DFT results

rhombohedral Hf₃O (R-3c, No. 167) | the Boltzmann equation for a metal (on r²SCAN's electron-phonon coupling, with PBEsol's spin-orbit correction) | electron MFP at 300 K (r²SCAN, incl. SOC correction if any): 7.5 nm | electron-phonon resistivity ρ_e-ph at T = 300 K: 53.58 μΩ cm | line resistivity at 8 nm linewidth and 300 K (square cross-section, r2SCAN with any spin-orbit coupling correction): 52.2 μΩ cm | Drude relaxation time at 300 K (r2SCAN, with any spin-orbit correction): 21.6 fs | resistivity along the most resistive direction divided by that along the least resistive (r²SCAN, any spin-orbit correction included): 2.40 | minimum over directions of the phonon-limited resistivity ρ at 300 K (r2SCAN, with SOC correction if any): 32.72 μΩ cm
cubic Ti₇NbN₈ (Fm-3m, No. 225) | phonons alone in r²SCAN, at 300 K | electron MFP at 300 K (r²SCAN, incl. SOC correction if any): 2.7 nm | electron-phonon resistivity ρ_e-ph at T = 300 K: 25.85 μΩ cm
SmCu4Ag (F-43m) | phonons alone in r²SCAN, at 300 K | electron MFP at 300 K (r²SCAN, incl. SOC correction if any): 8.7 nm | electron-phonon resistivity ρ_e-ph at T = 300 K: 29.19 μΩ cm
tetragonal Zr₂Pd₃Cd (P4mm, No. 99) | phonons alone in r²SCAN, at 300 K | electron MFP at 300 K (r²SCAN, incl. SOC correction if any): 8.1 nm | phonon contribution to the electrical resistivity at 300 K at the r2SCAN level, with any spin-orbit coupling (SOC) correction included: 28.87 μΩ cm
YZrPd6 (P4/mmm) | phonons alone in r²SCAN, at 300 K | electron MFP at 300 K (r²SCAN, incl. SOC correction if any): 41.1 nm | electron-phonon resistivity ρ_e-ph at T = 300 K: 6.19 μΩ cm
monoclinic Ni₂CuB (C2/m, No. 12) | phonons alone in r²SCAN, at 300 K | electron MFP at 300 K (r²SCAN, incl. SOC correction if any): 12.0 nm | electron-phonon resistivity ρ_e-ph at T = 300 K: 9.18 μΩ cm
β-divanadium nitride (P-31m, No. 162) | phonons alone in r²SCAN, at 300 K | electron MFP at 300 K (r²SCAN, incl. SOC correction if any): 3.7 nm | phonon contribution to the electrical resistivity at 300 K at the r2SCAN level, with any spin-orbit coupling (SOC) correction included: 37.14 μΩ cm
MnP-type zirconium monotelluride (Pnma, No. 62) | the Boltzmann equation for a metal (on r²SCAN's electron-phonon coupling, with PBEsol's spin-orbit correction) | electron MFP at 300 K (r²SCAN, incl. SOC correction if any): 5.6 nm | phonon contribution to the electrical resistivity at 300 K at the r2SCAN level, with any spin-orbit coupling (SOC) correction included: 85.60 μΩ cm | line resistivity at 8 nm linewidth and 300 K (square cross-section, r2SCAN with any spin-orbit coupling correction): 105.6 μΩ cm | electron momentum relaxation time at 300 K (Drude model): 15.0 fs | resistivity along the most resistive direction divided by that along the least resistive (r²SCAN, any spin-orbit correction included): 1.57 | minimum over directions of the phonon-limited resistivity ρ at 300 K (r2SCAN, with SOC correction if any): 73.90 μΩ cm
tetragonal CaZnAl₃ (I4mm, No. 107) | phonons alone in r²SCAN, at 300 K | electron MFP at 300 K (r²SCAN, incl. SOC correction if any): 21.4 nm | electron-phonon resistivity ρ_e-ph at T = 300 K: 10.60 μΩ cm
tungsten aluminium boride MAB phase | the Boltzmann equation for a metal (on r²SCAN's electron-phonon coupling, with PBEsol's spin-orbit correction) | electron MFP at 300 K (r²SCAN, incl. SOC correction if any): 12.3 nm | electron-phonon resistivity ρ_e-ph at T = 300 K: 23.96 μΩ cm | line resistivity at 8 nm linewidth and 300 K (square cross-section, r2SCAN with any spin-orbit coupling correction): 29.5 μΩ cm | Drude relaxation time at 300 K (r2SCAN, with any spin-orbit correction): 20.3 fs | resistivity along the most resistive direction divided by that along the least resistive (r²SCAN, any spin-orbit correction included): 4.86 | minimum over directions of the phonon-limited resistivity ρ at 300 K (r2SCAN, with SOC correction if any): 14.12 μΩ cm
monoclinic Th₂C₂As (C2/c, No. 15) | the Boltzmann equation for a metal (on r²SCAN's electron-phonon coupling, with PBEsol's spin-orbit correction) | electron MFP at 300 K (r²SCAN, incl. SOC correction if any): 7.6 nm | phonon contribution to the electrical resistivity at 300 K at the r2SCAN level, with any spin-orbit coupling (SOC) correction included: 53.66 μΩ cm | line resistivity at 8 nm linewidth and 300 K (square cross-section, r2SCAN with any spin-orbit coupling correction): 38.6 μΩ cm | electron momentum relaxation time at 300 K (Drude model): 10.87 fs | resistivity along the most resistive direction divided by that along the least resistive (r²SCAN, any spin-orbit correction included): 15.88 | minimum over directions of the phonon-limited resistivity ρ at 300 K (r2SCAN, with SOC correction if any): 24.71 μΩ cm
tetragonal HfNbCu (P4/nmm, No. 129) | the Boltzmann equation for a metal (on r²SCAN's electron-phonon coupling, with PBEsol's spin-orbit correction) | electron MFP at 300 K (r²SCAN, incl. SOC correction if any): 3.6 nm | phonon contribution to the electrical resistivity at 300 K at the r2SCAN level, with any spin-orbit coupling (SOC) correction included: 27.51 μΩ cm | line resistivity at 8 nm linewidth and 300 K (square cross-section, r2SCAN with any spin-orbit coupling correction): 28.3 μΩ cm | Drude relaxation time at 300 K (r2SCAN, with any spin-orbit correction): 6.7 fs | electrical resistivity anisotropy ratio (max/min): 2.72 | lowest principal resistivity ρ_min at 300 K (phonon scattering only): 21.72 μΩ cm
hexagonal Nb₃GaC₂ (P6₃/mmc, No. 194) | phonons alone in r²SCAN, at 300 K | electron MFP at 300 K (r²SCAN, incl. SOC correction if any): 5.0 nm | electron-phonon resistivity ρ_e-ph at T = 300 K: 63.88 μΩ cm
tetragonal Pd₈In₂As (P4/mmm, No. 123) | phonons alone in r²SCAN, at 300 K | electron MFP at 300 K (r²SCAN, incl. SOC correction if any): 19.5 nm | electron-phonon resistivity ρ_e-ph at T = 300 K: 12.01 μΩ cm
tetragonal Hf₂PdSb₃ (P-4m2, No. 115) | the Boltzmann equation for a metal (on r²SCAN's electron-phonon coupling, with PBEsol's spin-orbit correction) | electron MFP at 300 K (r²SCAN, incl. SOC correction if any): 5.3 nm | electron-phonon resistivity ρ_e-ph at T = 300 K: 43.85 μΩ cm | line resistivity at 8 nm linewidth and 300 K (square cross-section, r2SCAN with any spin-orbit coupling correction): 53.6 μΩ cm | Drude relaxation time at 300 K (r2SCAN, with any spin-orbit correction): 7.6 fs | resistivity along the most resistive direction divided by that along the least resistive (r²SCAN, any spin-orbit correction included): 7.63 | minimum over directions of the phonon-limited resistivity ρ at 300 K (r2SCAN, with SOC correction if any): 31.15 μΩ cm
cubic Ti₂ReTc (Fm-3m, No. 225) | the Boltzmann equation for a metal (on r²SCAN's electron-phonon coupling, with PBEsol's spin-orbit correction) | electron MFP at 300 K (r²SCAN, incl. SOC correction if any): 8.9 nm | phonon contribution to the electrical resistivity at 300 K at the r2SCAN level, with any spin-orbit coupling (SOC) correction included: 7.70 μΩ cm | line resistivity at 8 nm linewidth and 300 K (square cross-section, r2SCAN with any spin-orbit coupling correction): 16.0 μΩ cm | Drude relaxation time at 300 K (r2SCAN, with any spin-orbit correction): 11.7 fs | resistivity along the most resistive direction divided by that along the least resistive (r²SCAN, any spin-orbit correction included): 1.00 | minimum over directions of the phonon-limited resistivity ρ at 300 K (r2SCAN, with SOC correction if any): 7.70 μΩ cm
KTlBi (C2/m) | the Boltzmann equation for a metal (on r²SCAN's electron-phonon coupling, with PBEsol's spin-orbit correction) | electron MFP at 300 K (r²SCAN, incl. SOC correction if any): 2.4 nm | electron-phonon resistivity ρ_e-ph at T = 300 K: 232.18 μΩ cm | line resistivity at 8 nm linewidth and 300 K (square cross-section, r2SCAN with any spin-orbit coupling correction): 251.2 μΩ cm | Drude relaxation time at 300 K (r2SCAN, with any spin-orbit correction): 5.3 fs | resistivity along the most resistive direction divided by that along the least resistive (r²SCAN, any spin-orbit correction included): 3.30 | minimum over directions of the phonon-limited resistivity ρ at 300 K (r2SCAN, with SOC correction if any): 162.24 μΩ cm
Zr6AlO (R-3) | phonons alone in r²SCAN, at 300 K | electron MFP at 300 K (r²SCAN, incl. SOC correction if any): 1.9 nm | electron-phonon resistivity ρ_e-ph at T = 300 K: 105.53 μΩ cm
Ti₂GaN MAX phase | phonons alone in r²SCAN, at 300 K | electron MFP at 300 K (r²SCAN, incl. SOC correction if any): 7.7 nm | electron-phonon resistivity ρ_e-ph at T = 300 K: 21.93 μΩ cm
monoclinic ZrTiC (C2/m, No. 12) | phonons alone in r²SCAN, at 300 K | electron MFP at 300 K (r²SCAN, incl. SOC correction if any): 4.5 nm | electron-phonon resistivity ρ_e-ph at T = 300 K: 36.30 μΩ cm
orthorhombic Sr₃Cu₂Si₃ (Cmcm, No. 63) | phonons alone in r²SCAN, at 300 K | electron MFP at 300 K (r²SCAN, incl. SOC correction if any): 3.6 nm | phonon contribution to the electrical resistivity at 300 K at the r2SCAN level, with any spin-orbit coupling (SOC) correction included: 77.58 μΩ cm
tetragonal Y₄HfN₅ (I4, No. 79) | the Boltzmann equation for a metal (on r²SCAN's electron-phonon coupling, with PBEsol's spin-orbit correction) | electron MFP at 300 K (r²SCAN, incl. SOC correction if any): 11.1 nm | phonon contribution to the electrical resistivity at 300 K at the r2SCAN level, with any spin-orbit coupling (SOC) correction included: 22.88 μΩ cm | line resistivity at 8 nm linewidth and 300 K (square cross-section, r2SCAN with any spin-orbit coupling correction): 41.3 μΩ cm | Drude relaxation time at 300 K (r2SCAN, with any spin-orbit correction): 13.1 fs | electrical resistivity anisotropy ratio (max/min): 1.18 | lowest principal resistivity ρ_min at 300 K (phonon scattering only): 20.57 μΩ cm
orthorhombic NbPtSi (Pnma, No. 62) | the Boltzmann equation for a metal (on r²SCAN's electron-phonon coupling, with PBEsol's spin-orbit correction) | electron MFP at 300 K (r²SCAN, incl. SOC correction if any): 2.1 nm | phonon contribution to the electrical resistivity at 300 K at the r2SCAN level, with any spin-orbit coupling (SOC) correction included: 122.71 μΩ cm | line resistivity at 8 nm linewidth and 300 K (square cross-section, r2SCAN with any spin-orbit coupling correction): 121.6 μΩ cm | Drude relaxation time at 300 K (r2SCAN, with any spin-orbit correction): 6.3 fs | electrical resistivity anisotropy ratio (max/min): 1.69 | lowest principal resistivity ρ_min at 300 K (phonon scattering only): 99.07 μΩ cm
orthorhombic Nb₄AlC₂ (Cmcm, No. 63) | phonons alone in r²SCAN, at 300 K | electron MFP at 300 K (r²SCAN, incl. SOC correction if any): 4.8 nm | electron-phonon resistivity ρ_e-ph at T = 300 K: 39.56 μΩ cm